bare β-Si3N4(0001), N atom (in C3H8N; bonded to 2 C, and to Si of the surface) of the adsorbed product of the step Hf(NEtMe)4 → Hf(NEtMe)3* + NEtMe*, coverage 0.67 per nm² by HSE06 ΔSCF on r2SCAN+rVV10 geometries (remark: not checked against measurements; the surface is metastable, as it has a lower form; the product may have lower forms) -> N 1s CLS (reference: N bound to 2 C and 1 Hf in gas-phase TEMAHf) 0.59 eV
a-SiO$_2$ (4.1 OH/nm²), N atom (in a molecule with no bond to the surface; bonded to 2 C and Zr; one of 3 alike) of intact adsorbed ZrCp(NMe2)3, at a coverage of 0.69/nm² by PBEsol ΔSCF on r2SCAN+rVV10 geometries (remark: not checked against measurements; one small patch, and a learned potential made the glass; the surface is metastable, as it has a lower form; at best metastable, as a reacted form is lower) -> N 1s core-level shift relative to N bonded to 2 C and Zr in gas-phase ZrCp(NMe2)3 0.48 eV